Q³ α-cristobalite SiO2(101) surface (4.9 SiOH nm⁻²), band of the Si-O stretch of OH bonded to Si (the lower in wavenumber of 2 such; 2 modes per cell) at the reacting site after the step O-SiMe3* + Sn(NMe2)4 → O-Sn(NMe2)3* + SiMe3(NMe2) (earlier: SiMe3(NMe2) binds at O-H and loses NMe2 as HNMe2), in-plane cell area of 1.6 nm² by rev-vdW-DF2 (remark: such values missed their lab check in r2SCAN+rVV10; the product may have lower forms) → intensity-weighted mean harmonic frequency 881 cm-1